Formula  Symmetry  System  experiment  Theory  Remark  Result
TiSn3S6Se2  C2/m  on the lattice of HfSn3S6Se2  -  GW (G0W0@r²SCAN)  -  computed smallest direct gap 1.144 eV
BaAg2GeSSe3  P1  -  -  GW (G0W0@r²SCAN)  -  computed smallest direct gap 1.587 eV
YBiSbInO6  R3  at 2 GPa  -  GW (G0W0@HSE06)  -  computed smallest direct gap 4.653 eV
Ta3TiC4  Pmmm  -  -  SOGGA  -  computed band gap 0.00 eV
IrAgCuAl  F-43m  on the lattice of IrPdCuAl  -  hybrid DFT (HSE06)  -  density of states within about 0.2 eV of the Fermi level 0.274 states/eV per atom; mean Fermi velocity 9.370 10⁵ m/s
Ac2NSeI  C2/m, no. 12  -  -  mBEEF  -  hole mass (harmonic mean over directions) 1.778 m_e
rock-salt silver monochloride  Fm-3m, no. 225  -  exciton binding energy = 30 meV, or 0.03 eV  HSE06+BSE  -  binding energy of the lowest direct exciton 0.505 eV
MgCd3SeSTe2  Pm, no. 6  -  -  DFT (PBEsol)  without LO-TO splitting  highest zone-center phonon frequency 304 cm⁻¹
La2PdZn2  C2/m, no. 12  -  -  AM05  -  volume 21.8 Å³ per atom
ZrW2AlC2  P63/mmc, no. 194  on the lattice of ZrTa2AlC2  -  DFT (r2SCAN)  doubtful  resistivity at 300 K 123.7 μΩ cm
zinc metagermanate (ZnGeO3)  P-1, no. 2  -  -  r²SCAN+D3(BJ)  -  lowest optical phonon at the zone centre (negative if imaginary) 69.31 cm⁻¹; mean electronic relative permittivity 3.152; long-wavelength refractive index (mean over directions) 1.776
Sc2AuGa3  P3m1, no. 156  -  -  DFT (PBEsol)  -  density of states within about 0.2 eV of the Fermi level 0.281 states/eV per atom
lutetium sesquiselenide (Lu2Se3)  P21/m, no. 11  -  -  DFT (r2SCAN)  -  energy relative to the R-3c structure 70.96 meV/atom
Li2Al2Te3Se  C2, no. 5  -  -  hybrid DFT (HSE06)  -  highest zone-centre vibration of the computed cell 359.5 cm⁻¹; energy of mixing from LiAlSe2 and LiAlTe2 in the I-42d structure 8.448 meV/atom
MgZrRu4  F-43m, no. 216  +3% biaxial strain in the (001) plane  -  BLYP  -  volume 17.3 Å³ per atom
Lu3Al  Pm-3m  -  -  DFT (PBEsol)  -  volume 23.9 Å³ per atom
Fe3Co4Ge  P4/mmm, no. 123  at 4 GPa  -  DFT (r2SCAN)  without LO-TO splitting  highest zone-center phonon frequency 315 cm⁻¹
Hg2Zn3S5  R3m  +2% uniaxial strain along [11-20]  -  DFT (PBEsol)  without LO-TO splitting  highest zone-center phonon frequency 332 cm⁻¹
TiWCAs  P63mc  -  -  r²SCAN+SOC  -  volume 13.2 Å³ per atom
FrCdCl3  P63/mmc, no. 194  -  -  DFT (r2SCAN)  -  lowest optical phonon at the zone centre (negative if imaginary) 24.33 cm⁻¹; mean electronic relative permittivity 2.882; long-wavelength refractive index (mean over directions) 1.698; birefringence (extraordinary less ordinary index) 0.053
AgCd2GaSe2S2  Fmm2, no. 42  -  -  DFT (r2SCAN)  -  formation energy -0.69 eV per atom
delafossite PdCoO2  R-3m, no. 166  +0.8% biaxial strain in the (10-10) plane  -  PET-OMat-S (machine-learned potential)  -  volume 10.6 Å³ per atom
Y2RhSi  Amm2, no. 38  -  -  hybrid DFT (HSE06)  -  formation energy -0.98 eV per atom
Rb2GeSeTe  P21/m, no. 11  on the lattice of K2GeSeTe  -  DFT (r2SCAN)  without LO-TO splitting  highest zone-center phonon frequency 271 cm⁻¹